formula, symmetry, functional, remark, result, experiment
Cr1 H3 Ti1, P4/nmm, r²SCAN, -, largest atomic moment 2.37 μB; magnetisation 0.00 T; size of the spin polarisation at Fermi level 0.0 %; lead of parallel spins over the best other order -359 meV per magnetic atom, -
Ba1 Ni2, P2₁/m, r²SCAN, -, largest atomic moment 0.50 μB; magnetisation 0.15 T; size of the spin polarisation at Fermi level 15 %; lead of parallel spins over the best other order 6 meV per magnetic atom, -
zincblende manganese(II) selenide, -, r2SCAN+rVV10, -, largest atomic moment 4.23 μB; magnetisation 0.00 T; lead of parallel spins over the best other order -149 meV per magnetic atom, -
Ce2OsPt, Amm2, r²SCAN, the magnetic order is undecided, largest atomic moment 0.51 μB; magnetisation 0.00 T; size of the spin polarisation at Fermi level 0.0 %; lead of parallel spins over the best other order -1 meV per magnetic atom, -
Cr1 Mn1 O3, P1̄, r2SCAN+U, -, largest atomic moment 3.31 μB; magnetisation 0.00 T, -
Al1 Sc1, Cmcm, r²SCAN, the magnetic order is undecided, largest atomic moment 0.23 μB; magnetisation 0.13 T; size of the spin polarisation at Fermi level 23 %; lead of parallel spins over the best other order 1 meV per magnetic atom, -
antiperovskite Sr₃PbN, -, r²SCAN, -, largest atomic moment 0.23 μB; magnetisation 0.04 T; size of the spin polarisation at Fermi level 42 %; lead of parallel spins over the best other order 7 meV per magnetic atom, -
Li5 Pt1 Sr1, P4/mmm, r²SCAN, -, largest atomic moment 0.04 μB; magnetisation 0.02 T; size of the spin polarisation at Fermi level 10 %; lead of parallel spins over the best other order 4 meV per magnetic atom, -
Ta4 Ti1 W1, P4/mmm, r2SCAN+rVV10, -, largest atomic moment 0.99 μB; magnetisation 0.00 T; size of the spin polarisation at Fermi level 0.0 %; lead of parallel spins over the best other order -60.3 meV per magnetic atom, -
Mn1 Tc3, Pm3̄m, r²SCAN, -, largest atomic moment 3.00 μB; magnetisation 0.00 T; size of the spin polarisation at Fermi level 0.0 %; lead of parallel spins over the best other order -53.1 meV per magnetic atom, -
Ir4 Mn1, I4/m, r²SCAN, -, largest atomic moment 3.54 μB; magnetisation 0.00 T; size of the spin polarisation at Fermi level 0.0 %; lead of parallel spins over the best other order -109 meV per magnetic atom, -
Cu1 Li3 O4 Tm1, P1̄, PBEsol, 4f moments left out, largest atomic moment 0.53 μB; magnetisation 0.00 T; lead of parallel spins over the best other order -11 meV per magnetic atom, -
Cu3 Li1 O6 Ti5, I4mm, r²SCAN, the magnetic order is undecided, largest atomic moment 0.42 μB; magnetisation 0.00 T; size of the spin polarisation at Fermi level 0.0 %; lead of parallel spins over the best other order -10 meV per magnetic atom, -
MnS (manganese(II) sulfide), P6₃mc, HSE06, -, largest atomic moment 4.31 μB; magnetisation 0.00 T; lead of parallel spins over the best other order -110 meV per magnetic atom, "ordered moment 5 μB (wurtzite, for Mn)"
Cr1 F4 Rb1, P4/mmm, r²SCAN, -, largest atomic moment 2.36 μB; magnetisation 0.00 T; lead of parallel spins over the best other order -41.7 meV per magnetic atom, -
B1 Pd3 Yb1, Pm3̄m, r²SCAN, -, largest atomic moment 0.36 μB; magnetisation 0.00 T; size of the spin polarisation at Fermi level 0.0 %; lead of parallel spins over the best other order -19 meV per magnetic atom, -
Ti5Ru7Sb3, R3m, r²SCAN, the magnetic order is undecided, largest atomic moment 0.21 μB; magnetisation 0.03 T; size of the spin polarisation at Fermi level 58 %; lead of parallel spins over the best other order 0.8 meV per magnetic atom, -
cubic BaOsO₃, -, r²SCAN, -, largest atomic moment 0.88 μB; magnetisation 0.33 T; size of the spin polarisation at Fermi level 28 %, -
N1 Sn1 Sr3, Pm3̄m, r²SCAN, -, largest atomic moment 0.20 μB; magnetisation 0.03 T; size of the spin polarisation at Fermi level 34 %; lead of parallel spins over the best other order 5 meV per magnetic atom, -
2H-tantalum diselenide, P6₃/mmc, r²SCAN, -, largest atomic moment 0.41 μB; magnetisation 0.00 T; lead of parallel spins over the best other order -26 meV per magnetic atom, -
cubic VFeSb, -, r²SCAN, -, largest atomic moment 1.81 μB; magnetisation 0.00 T; size of the spin polarisation at Fermi level 97 %, -
Co2 Ge2 Sm1, I4/mmm, r²SCAN, 4f moments left out, largest atomic moment 1.04 μB; magnetisation 0.00 T; size of the spin polarisation at Fermi level 0.0 %; lead of parallel spins over the best other order -53 meV per magnetic atom, -
Sr₂Fe₂F₁₀·H₂O, Cmce, r2SCAN+U, -, largest atomic moment 4.08 μB; magnetisation 0.00 T; lead of parallel spins over the best other order -21 meV per magnetic atom, -
Ga1 Ru3 U2, R3̄m, r²SCAN, -, largest atomic moment 1.82 μB; magnetisation 0.38 T; size of the spin polarisation at Fermi level 53 %; lead of parallel spins over the best other order 49 meV per magnetic atom, -
H6 Re1 Zr1, R3m, r²SCAN, the magnetic order is undecided, largest atomic moment 0.33 μB; magnetisation 0.16 T; size of the spin polarisation at Fermi level 100 %, -
Al1 Lu2, I4/mcm, r2SCAN+rVV10, -, largest atomic moment 0.14 μB; magnetisation 0.12 T; size of the spin polarisation at Fermi level 1 %; lead of parallel spins over the best other order 5 meV per magnetic atom, -
F6 Mg1 Mn2, R3, PBE+U, -, largest atomic moment 4.28 μB; magnetisation 0.00 T; lead of parallel spins over the best other order -12 meV per magnetic atom, -
Cu3 Fe1, P4/mmm, r²SCAN, -, largest atomic moment 3.08 μB; magnetisation 0.00 T; size of the spin polarisation at Fermi level 0.0 %; lead of parallel spins over the best other order -133 meV per magnetic atom, -
I6 Mn1 Pt1, R3̄, r2SCAN+U, -, largest atomic moment 4.59 μB; magnetisation 0.00 T; lead of parallel spins over the best other order -9 meV per magnetic atom, -
filled skutterudite UPt₄Ge₁₂, -, r²SCAN, the magnetic order is undecided, largest atomic moment 2.60 μB; magnetisation 0.08 T; size of the spin polarisation at Fermi level 6 %; lead of parallel spins over the best other order 4 meV per magnetic atom, -
H1 Rh1 V3, Ama2, r2SCAN+rVV10, the magnetic order is undecided, largest atomic moment 0.38 μB; magnetisation 0.00 T; size of the spin polarisation at Fermi level 0.0 %; lead of parallel spins over the best other order -4 meV per magnetic atom, -
Bi1 Ti1, P6₃/mmc, r²SCAN, -, largest atomic moment 0.63 μB; magnetisation 0.00 T; size of the spin polarisation at Fermi level 0.0 %; lead of parallel spins over the best other order -12 meV per magnetic atom, -